First-principles data

When an O atom (bonded to 1 In and 3 Ga; 3.89 Å from the defect) at an O vacancy (charge 0; the missing O was bonded to 1 In and 2 Ga; nearest metals Ga at 1.7 Å, In at 2.0 Å, Ga at 2.1 Å, Ga at 3.0 Å and Zn at 3.3 Å) in non-crystalline InGaZnO4 formed by cooling at 270 kelvin per picosecond is calculated with r2SCAN meta-GGA (remark: such values missed their lab check; a learned potential made the glass), the oxygen-17 quadrupolar coupling C_Q is -2.02 MHz and the asymmetry parameter η of the electric field gradient tensor is 0.79. When an O atom (bonded to 2 In and 2 Zn at 2.03 to 2.11 Å) in amorphous oxide with a metal composition of In:Ga:Zn = 1:1:2 (quenched, defect-free, sample ID 1) is calculated with r2SCAN meta-GGA (remark: such values missed their lab check; a learned potential made the glass), the oxygen-17 quadrupolar coupling C_Q is -2.06 MHz and the asymmetry parameter η of the electric field gradient tensor is 0.19.